Relaxed structures from a DFT study of these cases:
- P on Si's site with added H near the interface of Si3N4 on Si(001)
- P on Si's site near the interface of Si3N4 on Si(001)

They can include metastable forms and reference structures, such as a clean host or a free molecule. Learned potentials proposed many of the starting structures, and made any amorphous part.

A periodic cell (H19N72PSi162), relaxed in r2SCAN:
254
Lattice="11.5491 0 0 0 11.5491 0 0.5542 0.4135 28.1478" pbc="T T T"
N 6.863 3.526 0.038
Si 6.564 8.947 0.044
N 11.404 5.021 0.095
N 6.558 10.636 0.121
H 0.109 5.985 0.277
N 4.041 3.918 0.466
N 4.158 0.222 0.57
Si 9.715 0.455 0.8
Si 9.923 4.551 0.982
Si 9.719 8.466 0.972
Si 2.48 3.451 1.146
Si 5.64 3.788 1.223
Si 2.55 11.516 1.235
Si 2.814 7.722 1.327
Si 5.645 11.411 1.411
Si 5.211 7.831 1.547
Si 9.964 2.361 2.227
Si 2.126 5.657 2.34
Si 9.766 6.386 2.375
Si 5.875 5.803 2.511
Si 9.629 10.203 2.484
Si 5.999 1.903 2.59
Si 2.161 9.636 2.574
Si 2.259 1.797 2.707
Si 5.716 9.677 2.93
Si 8.043 2.13 3.749
Si 0.185 6.044 3.694
Si 0.195 2.13 3.798
Si 7.866 6.033 3.767
Si 0.099 9.891 3.768
Si 3.956 5.78 3.896
Si 7.823 9.852 3.955
Si 4.138 1.928 4.054
Si 3.837 9.738 4.217
Si 0.173 4.098 5.106
Si 7.929 4.062 5.114
Si 0.161 7.922 5.119
Si 0.127 0.213 5.221
Si 7.839 7.88 5.218
Si 7.942 0.238 5.278
Si 4.046 3.927 5.298
Si 3.936 7.717 5.335
Si 4.003 0.12 5.497
Si 9.823 4.017 6.517
Si 9.802 7.799 6.496
Si 2.059 4.039 6.551
Si 6.019 4.032 6.557
Si 5.928 7.841 6.6
Si 1.991 7.858 6.627
Si 1.998 0.225 6.681
Si 6.016 0.191 6.678
Si 9.835 11.579 6.716
Si 9.809 2.095 7.893
Si 9.805 5.919 7.907
Si 5.98 2.149 7.977
Si 2.045 2.17 7.983
Si 2.059 5.932 7.955
Si 5.969 5.932 7.958
Si 2.08 9.804 7.986
Si 5.951 9.769 7.964
Si 9.816 9.461 8.176
H 9.941 8.166 9.158
Si 4.013 2.166 9.293
Si 7.917 2.162 9.307
Si 11.681 2.174 9.324
Si 11.703 5.948 9.303
Si 4.01 5.964 9.283
Si 7.891 5.964 9.304
Si 4.022 9.781 9.324
P 0.256 9.818 9.39
Si 7.811 9.759 9.382
Si 4.029 0.201 10.598
Si 7.875 0.209 10.604
Si 11.749 0.214 10.637
Si 4 4.08 10.681
Si 7.879 4.08 10.703
Si 11.719 4.084 10.739
Si 4.008 7.848 10.704
Si 7.839 7.827 10.745
Si 11.701 7.854 10.697
Si 5.952 0.235 11.938
Si 9.799 11.663 11.948
Si 2.129 0.212 11.973
Si 5.917 4.093 12.041
Si 2.112 4.092 12.095
Si 9.797 4.083 12.08
Si 5.902 7.823 12.114
Si 9.78 7.813 12.084
Si 2.098 7.851 12.102
Si 9.82 2.064 13.247
Si 5.882 2.139 13.32
Si 2.075 9.859 13.335
Si 5.972 9.872 13.278
Si 2.148 2.119 13.358
Si 9.797 9.765 13.357
Si 2.132 5.948 13.592
Si 5.871 5.913 13.567
Si 9.81 5.936 13.576
Si 7.865 2.022 14.517
Si 11.728 2.029 14.593
Si 4.047 10.028 14.577
Si 7.859 9.745 14.676
Si 11.708 9.786 14.716
Si 4.028 2.203 14.797
Si 7.814 5.856 14.909
Si 11.76 5.933 14.982
Si 4.018 5.933 15.116
Si 7.853 11.727 15.919
Si 4.12 8.226 15.977
Si 11.643 11.732 16.022
Si 4.013 0.287 16.128
Si 7.879 3.747 16.066
Si 11.721 3.798 16.094
Si 7.772 7.871 16.145
Si 11.84 7.984 16.247
Si 3.996 3.815 16.577
H 9.611 9.792 17.135
Si 9.683 0.683 17.286
Si 9.803 3.159 17.281
Si 9.741 8.304 17.309
Si 2.36 8.685 17.4
Si 6.032 11.708 17.385
Si 1.993 11.793 17.402
Si 5.909 8.535 17.466
Si 6.18 3.225 17.637
Si 1.813 3.314 17.732
N 6.08 10.139 18.178
N 2.111 10.252 18.262
N 6.287 1.557 18.45
N 1.63 1.645 18.482
N 2.773 7.439 18.552
N 5.66 7.384 18.744
H 6.39 6.68 18.814
N 9.814 4.003 18.87
N 6.66 4.34 18.94
N 1.345 4.531 18.94
H 11.588 7.184 18.905
H 6.814 10.103 18.897
N 4.027 5.104 19.435
Si 4.184 6.838 19.411
N 11.133 9.893 19.443
Si 9.929 11.158 19.404
Si 1.358 7.336 19.546
Si 9.824 8.715 19.616
Si 8.236 4.07 19.668
Si 11.34 4.253 19.758
Si 1.246 10.152 19.796
Si 0.787 1.37 20.051
N 8.75 10.079 20.124
N 10.674 0.873 20.227
Si 6.426 1.688 20.212
Si 5.38 4.305 20.185
Si 2.48 4.897 20.265
H 10.053 1.655 20.406
N 7.835 2.621 20.608
N 1.637 8.736 20.555
N 5.115 2.708 20.695
N 0.512 2.929 20.655
N 1.753 6.335 20.821
N 1.596 11.538 20.81
H 4.011 10.258 20.869
N 9.302 7.76 20.986
H 6.135 8.666 21.034
N 8.402 5.049 21.084
N 4.164 7.175 21.187
N 10.96 5.069 21.269
N 6.001 0.562 21.498
Si 2.587 7.728 21.534
H 6.528 5.795 21.605
Si 8.355 9.215 21.602
N 5.791 5.104 21.664
Si 9.604 6.15 21.683
N 6.628 9.217 21.735
N 3.1 4.375 21.812
N 3.996 10.396 21.881
Si 11.257 3.488 22.044
Si 8.308 3.588 21.991
Si 4.895 1.796 22.151
Si 4.295 5.705 22.214
Si 2.661 11.474 22.23
Si 5.709 10.572 22.289
N 3.18 1.576 22.359
N 9.793 2.775 22.377
H 11.601 8.765 22.493
Si 2.513 3.107 22.834
H 11.032 11.565 22.799
N 11.314 7.968 23.05
N 2.419 8.078 23.12
N 0.829 3.04 23.215
N 8.972 9.536 23.231
N 9.295 6.413 23.418
N 7.999 3.805 23.703
N 5.449 2.031 23.811
Si 9.825 8.08 23.832
N 2.106 10.837 23.807
N 10.899 11.519 23.809
N 8.23 0.94 23.853
Si 9.113 2.41 23.899
N 4.226 5.944 23.919
Si 1.111 7.428 23.936
N 6.06 10.82 23.999
N 1.364 5.785 24.092
H 4.444 7.919 24.24
Si 9.235 11.077 24.178
Si 2.677 9.246 24.321
Si 6.595 0.879 24.441
N 3.089 3.526 24.373
H 0.602 5.272 24.527
Si 8.396 5.321 24.479
Si 2.832 5.199 24.748
N 4.311 8.819 24.692
Si 11.991 2.741 24.838
Si 0.806 11.537 24.774
N 7.048 6.296 24.887
Si 5.501 5.635 25.022
N 10.284 2.507 25.069
Si 4.473 2.791 25.066
N 1.412 8.431 25.33
Si 5.566 9.766 25.285
N 1.299 1.483 25.53
N 10.103 8.392 25.556
N 5.246 4.131 25.791
N 11.951 4.082 25.901
N 8.815 10.833 25.854
N 9.115 4.877 26.013
N 11.893 10.712 26.147
N 6.583 1.005 26.185
N 3.93 1.725 26.309
Si 10.31 3.717 26.25
N 6.989 8.835 26.282
Si 11.669 9.033 26.265
Si 6.774 7.07 26.447
Si 8.825 9.221 26.355
N 2.82 5.33 26.488
N 4.755 10.575 26.519
N 5.199 6.51 26.574
Si 2.312 1.712 26.937
Si 5.042 0.63 26.998
H 4.047 10.032 26.994
Si 8.007 11.935 27.03
Si 4.448 5.052 27.074
Si 1.42 4.57 27.16
H 10.268 3.249 27.633
Si 8.586 5.077 27.684
N 7.796 6.578 27.692
Si 12.001 11.074 27.826
N 9.039 1.325 27.899
N 2.06 3.174 27.936
H 2.989 8.321 28.044
N 11.607 9.245 28.031
N 2.042 11.878 27.991
H 7.76 2.972 28.133
H 8.39 7.307 28.077
N 8.846 8.998 28.065

A periodic cell (H19N72PSi162), relaxed in r2SCAN:
254
Lattice="11.5491 0 0 0 11.5491 0 0.5542 0.4135 28.1478" pbc="T T T"
N 6.855 3.56 0.007
Si 6.564 8.964 0.037
N 11.405 5.044 0.082
N 6.561 10.652 0.118
H 0.111 6.009 0.257
N 4.034 3.963 0.458
N 4.16 0.235 0.569
Si 9.717 0.475 0.79
Si 9.926 4.577 0.971
Si 9.718 8.484 0.969
Si 2.479 3.48 1.138
Si 5.639 3.83 1.197
Si 2.552 11.537 1.236
Si 2.812 7.745 1.323
Si 5.651 11.434 1.406
Si 5.207 7.853 1.536
Si 9.971 2.394 2.205
Si 2.124 5.686 2.342
Si 9.769 6.409 2.372
Si 5.996 1.957 2.54
Si 5.884 5.836 2.51
Si 9.63 10.225 2.478
Si 2.165 9.657 2.575
Si 2.271 1.829 2.699
Si 5.717 9.694 2.922
Si 8.024 2.216 3.69
Si 0.183 6.077 3.699
Si 0.202 2.175 3.779
Si 7.874 6.088 3.774
Si 0.098 9.911 3.76
Si 3.962 5.81 3.892
Si 7.821 9.883 3.947
Si 4.168 1.985 4.021
Si 3.844 9.77 4.215
Si 0.182 4.132 5.112
Si 7.928 4.113 5.114
Si 0.164 7.95 5.134
Si 0.162 0.254 5.182
Si 7.863 0.332 5.176
Si 7.855 7.927 5.25
Si 4.048 3.962 5.299
Si 3.941 7.742 5.33
Si 4.036 0.184 5.446
Si 9.765 0.248 6.538
Si 9.826 4.095 6.521
Si 2.053 0.27 6.626
Si 6.02 4.049 6.56
Si 2.064 4.063 6.566
Si 2 7.87 6.626
Si 5.928 7.854 6.605
Si 9.821 7.885 6.563
Si 6.013 0.206 6.676
Si 9.804 2.18 7.913
Si 2.094 9.86 7.89
Si 9.751 9.863 7.865
Si 2.039 2.179 7.984
Si 5.975 2.16 7.979
Si 5.968 5.943 7.965
Si 2.053 5.958 7.979
Si 9.817 5.979 7.959
Si 5.962 9.767 7.976
P 11.691 10.355 8.862
Si 4.005 2.159 9.294
Si 7.906 2.155 9.316
Si 11.681 2.213 9.348
Si 7.886 5.946 9.322
Si 4.011 5.955 9.297
Si 3.993 9.764 9.325
Si 11.715 5.929 9.359
Si 7.891 9.732 9.355
H 11.75 8.904 10.313
Si 4.016 0.182 10.591
Si 7.881 0.181 10.599
Si 11.702 0.245 10.567
Si 3.998 4.063 10.692
Si 7.88 4.06 10.726
Si 4.006 7.826 10.725
Si 11.715 4.078 10.758
Si 7.886 7.801 10.761
Si 11.748 7.571 11.005
Si 5.944 0.204 11.925
Si 9.801 11.606 11.938
Si 2.089 11.685 11.927
Si 2.113 4.048 12.112
Si 9.795 4.042 12.105
Si 5.914 4.071 12.054
Si 5.922 7.811 12.112
Si 2.178 7.724 12.234
Si 9.758 7.684 12.204
Si 9.818 2.005 13.246
Si 2.134 2.046 13.334
Si 5.881 2.105 13.316
Si 2.072 9.805 13.337
Si 5.975 9.852 13.284
Si 9.799 9.71 13.359
Si 5.882 5.889 13.581
Si 2.179 5.849 13.681
Si 9.771 5.841 13.665
Si 7.861 1.978 14.518
Si 11.726 1.989 14.591
Si 4.045 9.997 14.582
Si 7.863 9.711 14.682
Si 11.707 9.748 14.722
Si 4.018 2.157 14.785
Si 7.79 5.795 14.968
Si 11.765 5.886 15.016
Si 4.051 5.876 15.17
Si 7.85 11.689 15.929
Si 4.125 8.194 15.985
Si 11.642 11.697 16.026
Si 4.015 0.255 16.136
Si 7.864 3.688 16.085
Si 11.721 3.752 16.105
Si 7.771 7.838 16.159
Si 11.841 7.95 16.259
Si 4.005 3.762 16.587
H 9.614 9.766 17.131
Si 9.684 0.652 17.289
Si 9.8 3.121 17.288
Si 9.741 8.279 17.315
Si 2.36 8.662 17.404
Si 6.032 11.673 17.398
Si 1.991 11.767 17.407
Si 5.912 8.508 17.476
Si 6.177 3.174 17.65
Si 1.814 3.283 17.738
N 6.076 10.108 18.195
N 2.11 10.228 18.268
N 6.291 1.517 18.467
N 1.628 1.618 18.489
N 2.774 7.419 18.557
H 6.38 6.632 18.795
N 5.665 7.354 18.75
N 9.813 3.977 18.87
N 6.658 4.311 18.937
N 1.346 4.509 18.938
H 11.587 7.164 18.911
H 6.81 10.073 18.913
N 4.026 5.085 19.434
Si 4.184 6.818 19.412
Si 9.927 11.143 19.409
Si 1.358 7.318 19.55
N 11.131 9.878 19.45
Si 9.821 8.702 19.617
Si 8.234 4.051 19.667
Si 11.339 4.234 19.755
Si 1.245 10.134 19.8
Si 0.783 1.352 20.057
N 8.744 10.066 20.123
N 10.669 0.856 20.237
Si 6.427 1.668 20.222
Si 5.379 4.285 20.182
Si 2.479 4.879 20.263
H 10.049 1.639 20.417
N 7.833 2.607 20.616
N 1.635 8.718 20.558
N 5.113 2.69 20.694
N 0.51 2.913 20.657
N 1.754 6.316 20.824
N 1.593 11.521 20.815
H 4.01 10.242 20.873
N 9.299 7.751 20.988
N 8.4 5.039 21.078
H 6.129 8.648 21.051
N 4.164 7.161 21.186
N 10.959 5.059 21.262
N 6.001 0.551 21.511
Si 2.587 7.712 21.537
H 6.529 5.781 21.594
Si 8.352 9.207 21.602
N 5.792 5.088 21.658
Si 9.602 6.141 21.677
N 6.626 9.207 21.743
N 3.103 4.361 21.811
N 3.995 10.386 21.885
Si 11.256 3.481 22.042
Si 8.305 3.582 21.992
Si 4.891 1.788 22.154
Si 4.298 5.692 22.208
Si 2.66 11.464 22.232
Si 5.707 10.563 22.295
N 3.177 1.566 22.363
N 9.791 2.774 22.381
H 11.603 8.77 22.491
Si 2.512 3.099 22.835
H 11.034 11.568 22.797
N 11.316 7.974 23.049
N 2.421 8.075 23.121
N 0.828 3.036 23.215
N 8.972 9.537 23.23
N 9.299 6.413 23.412
N 7.997 3.807 23.705
N 5.447 2.035 23.811
Si 9.825 8.082 23.828
N 2.106 10.834 23.809
N 10.9 11.523 23.807
N 8.228 0.942 23.851
Si 9.111 2.412 23.902
N 4.227 5.943 23.909
Si 1.11 7.429 23.935
N 6.058 10.822 24.002
N 1.362 5.785 24.079
H 4.447 7.924 24.24
Si 9.236 11.081 24.173
Si 2.676 9.244 24.322
Si 6.594 0.882 24.438
N 3.087 3.526 24.373
H 0.6 5.268 24.509
Si 8.397 5.326 24.472
Si 2.831 5.202 24.735
N 4.31 8.822 24.695
Si 11.988 2.743 24.838
Si 0.808 11.54 24.772
N 7.05 6.304 24.878
Si 5.503 5.642 25.012
N 10.281 2.51 25.073
Si 4.474 2.799 25.065
N 1.411 8.429 25.331
Si 5.565 9.772 25.288
N 1.3 1.487 25.53
N 10.103 8.398 25.554
N 5.242 4.144 25.788
N 11.95 4.087 25.895
N 8.819 10.843 25.851
N 9.123 4.893 26.003
N 11.898 10.715 26.145
N 6.583 1.013 26.181
Si 10.31 3.727 26.246
N 3.932 1.735 26.31
N 6.989 8.848 26.276
Si 11.67 9.038 26.264
Si 6.774 7.084 26.434
Si 8.826 9.231 26.351
N 2.815 5.349 26.474
N 4.755 10.582 26.522
N 5.198 6.528 26.559
Si 2.312 1.725 26.936
Si 8.01 0.398 27.024
Si 5.043 0.639 26.997
H 4.042 10.043 26.995
Si 1.419 4.586 27.15
Si 4.441 5.076 27.06
H 10.266 3.271 27.633
Si 8.591 5.101 27.67
N 7.799 6.6 27.679
Si 12.003 11.085 27.822
N 9.041 1.343 27.89
N 2.062 3.194 27.93
H 2.981 8.345 28.041
N 11.608 9.256 28.031
N 2.042 11.895 27.993
H 7.738 3.002 28.099
H 8.389 7.332 28.065
N 8.846 9.014 28.062

A periodic cell (H19N72PSi162), relaxed in r2SCAN:
254
Lattice="11.5491 0 0 0 11.5491 0 0.5542 0.4135 28.1478" pbc="T T T"
N 6.865 3.53 0.034
Si 6.565 8.95 0.042
N 11.404 5.027 0.091
N 6.561 10.638 0.122
H 0.113 5.989 0.276
N 4.042 3.934 0.465
N 4.161 0.222 0.572
Si 9.717 0.458 0.797
Si 9.924 4.558 0.978
Si 9.72 8.469 0.97
Si 2.484 3.46 1.144
Si 5.643 3.799 1.218
Si 2.552 11.518 1.236
Si 2.817 7.725 1.324
Si 5.649 11.414 1.412
Si 5.213 7.834 1.544
Si 9.968 2.368 2.218
Si 2.13 5.663 2.34
Si 9.771 6.392 2.376
Si 5.885 5.811 2.512
Si 9.633 10.206 2.483
Si 5.989 1.914 2.582
Si 2.167 9.637 2.574
Si 2.27 1.805 2.703
Si 5.714 9.678 2.931
Si 8.035 2.162 3.727
Si 0.19 6.057 3.696
Si 0.205 2.149 3.785
Si 7.875 6.054 3.774
Si 0.102 9.884 3.765
Si 3.964 5.778 3.89
Si 7.825 9.849 3.951
Si 4.141 1.921 4.062
Si 3.838 9.734 4.224
Si 0.186 4.11 5.105
Si 7.929 4.081 5.116
Si 0.186 7.925 5.136
Si 0.18 0.226 5.19
Si 7.884 0.268 5.228
Si 7.849 7.892 5.246
Si 4.05 3.927 5.293
Si 3.933 7.705 5.331
Si 3.986 0.114 5.508
Si 9.831 4.061 6.512
Si 9.826 7.85 6.536
Si 9.82 0.192 6.582
Si 2.069 4.033 6.553
Si 6.019 4.033 6.558
Si 5.922 7.843 6.6
Si 2.011 7.883 6.644
Si 1.996 0.17 6.72
Si 6.001 0.182 6.686
Si 9.808 2.154 7.914
Si 2.064 5.936 7.942
Si 9.81 5.95 7.935
Si 9.754 9.771 7.906
Si 5.976 2.148 7.976
Si 2.048 2.152 7.969
Si 5.966 5.933 7.956
Si 5.941 9.756 7.978
Si 1.929 9.766 8.07
Si 4.007 2.155 9.292
Si 7.905 2.152 9.315
Si 11.698 2.163 9.327
Si 7.883 5.948 9.311
Si 11.724 5.923 9.314
Si 4.007 5.958 9.284
Si 7.862 9.739 9.339
Si 3.966 9.774 9.286
P 11.394 9.744 9.569
H 10.13 9.755 10.459
Si 4.027 0.178 10.581
Si 7.89 0.186 10.598
Si 11.717 0.223 10.655
Si 3.998 4.071 10.677
Si 7.88 4.067 10.713
Si 11.711 4.064 10.747
Si 7.874 7.818 10.735
Si 4.025 7.854 10.687
Si 11.74 7.764 10.773
Si 2.126 0.198 11.949
Si 5.951 0.223 11.918
Si 5.912 4.084 12.041
Si 9.789 11.67 11.971
Si 2.112 4.079 12.094
Si 9.792 4.072 12.094
Si 2.145 7.832 12.118
Si 5.921 7.828 12.095
Si 9.792 7.78 12.114
Si 2.139 2.1 13.349
Si 5.879 2.125 13.31
Si 9.8 2.061 13.268
Si 2.073 9.855 13.331
Si 5.98 9.869 13.273
Si 9.8 9.757 13.357
Si 2.138 5.929 13.601
Si 5.881 5.913 13.557
Si 9.8 5.915 13.598
Si 7.849 2.022 14.53
Si 11.723 2.022 14.592
Si 4.05 10.02 14.57
Si 7.864 9.737 14.677
Si 11.707 9.777 14.718
Si 4.022 2.19 14.787
Si 7.808 5.844 14.922
Si 11.762 5.923 14.989
Si 4.026 5.926 15.114
Si 7.851 11.719 15.922
Si 4.121 8.221 15.975
Si 11.643 11.726 16.022
Si 4.014 0.278 16.125
Si 7.868 3.742 16.078
Si 11.724 3.789 16.097
Si 7.771 7.865 16.147
Si 11.841 7.976 16.248
Si 3.998 3.804 16.57
H 9.612 9.787 17.133
Si 9.683 0.679 17.285
Si 9.801 3.154 17.28
Si 9.741 8.299 17.309
Si 2.36 8.679 17.399
Si 6.031 11.7 17.388
Si 1.993 11.787 17.401
Si 5.909 8.53 17.467
Si 6.176 3.218 17.642
Si 1.814 3.309 17.732
N 6.075 10.133 18.183
N 2.111 10.247 18.261
N 6.284 1.55 18.453
N 1.632 1.64 18.482
N 2.774 7.435 18.552
N 5.661 7.376 18.744
H 6.385 6.665 18.804
N 9.814 3.998 18.87
N 6.657 4.336 18.943
N 1.346 4.527 18.939
H 11.588 7.18 18.906
H 6.808 10.096 18.902
N 4.026 5.1 19.437
Si 4.184 6.834 19.411
N 11.133 9.889 19.443
Si 9.929 11.154 19.403
Si 1.359 7.332 19.546
Si 9.824 8.712 19.615
Si 8.235 4.067 19.668
Si 11.34 4.248 19.757
Si 1.246 10.148 19.795
Si 0.788 1.366 20.05
N 8.75 10.076 20.124
N 10.674 0.869 20.226
Si 6.425 1.684 20.214
Si 5.379 4.302 20.188
Si 2.479 4.893 20.265
H 10.053 1.652 20.404
N 7.835 2.617 20.609
N 1.637 8.733 20.554
N 5.115 2.705 20.698
N 0.513 2.925 20.655
N 1.753 6.332 20.822
N 1.596 11.535 20.809
H 4.011 10.254 20.869
N 9.302 7.758 20.986
H 6.134 8.661 21.039
N 8.402 5.046 21.084
N 4.164 7.173 21.187
N 10.96 5.066 21.268
N 6.001 0.56 21.502
Si 2.587 7.726 21.534
H 6.528 5.793 21.605
Si 8.355 9.214 21.601
N 5.791 5.102 21.666
Si 9.604 6.148 21.681
N 6.628 9.215 21.737
N 3.101 4.373 21.813
N 3.996 10.394 21.882
Si 11.257 3.485 22.043
Si 8.308 3.585 21.99
Si 4.894 1.794 22.153
Si 4.294 5.704 22.213
Si 2.661 11.472 22.23
Si 5.709 10.57 22.29
N 3.18 1.574 22.36
N 9.793 2.773 22.378
H 11.601 8.765 22.49
Si 2.514 3.105 22.835
H 11.033 11.565 22.799
N 11.315 7.969 23.05
N 2.419 8.077 23.119
N 0.829 3.039 23.215
N 8.972 9.536 23.231
N 9.297 6.413 23.417
N 7.999 3.804 23.703
N 5.449 2.031 23.812
Si 9.825 8.08 23.831
N 2.107 10.837 23.807
N 10.9 11.519 23.809
N 8.23 0.94 23.854
Si 9.113 2.41 23.9
N 4.225 5.945 23.918
Si 1.112 7.428 23.935
N 6.06 10.82 24
N 1.364 5.785 24.09
H 4.445 7.92 24.24
Si 9.236 11.077 24.177
Si 2.677 9.246 24.32
Si 6.596 0.879 24.441
N 3.089 3.526 24.374
H 0.601 5.271 24.522
Si 8.396 5.322 24.477
Si 2.831 5.2 24.746
N 4.311 8.82 24.692
Si 11.991 2.741 24.838
Si 0.807 11.537 24.773
N 7.049 6.298 24.884
Si 5.501 5.637 25.019
N 10.284 2.507 25.07
Si 4.474 2.793 25.067
N 1.413 8.431 25.33
Si 5.566 9.767 25.286
N 1.301 1.483 25.531
N 10.104 8.393 25.555
N 5.246 4.135 25.791
N 11.951 4.082 25.901
N 8.817 10.834 25.854
N 9.116 4.879 26.01
N 11.895 10.712 26.146
N 6.584 1.006 26.185
Si 10.31 3.719 26.249
N 3.932 1.728 26.312
N 6.99 8.837 26.281
Si 11.67 9.034 26.264
Si 6.775 7.073 26.443
Si 8.826 9.222 26.354
N 2.819 5.335 26.486
N 4.756 10.577 26.52
N 5.199 6.516 26.57
Si 2.313 1.715 26.938
Si 5.044 0.631 26.999
H 4.046 10.034 26.994
Si 8.008 11.936 27.029
Si 4.448 5.06 27.071
Si 1.421 4.573 27.159
H 10.266 3.254 27.633
Si 8.587 5.08 27.681
N 7.797 6.581 27.688
Si 12.004 11.075 27.825
N 9.04 1.328 27.897
N 2.062 3.179 27.936
H 2.991 8.324 28.041
N 11.609 9.246 28.03
N 2.043 11.881 27.993
H 7.757 2.975 28.126
H 8.39 7.31 28.075
N 8.847 9 28.064
